First-principles data

* SrCaLa2Au (space group P4/mmm): r2SCAN+SOC cell volume per atom 41.5 A^3/atom
* rhombohedral Li2NaInCl6 (space group R3), under biaxial strain of -0.8% in the (10-10) plane: DFT (r2SCAN) cell volume per atom 21.9 A^3/atom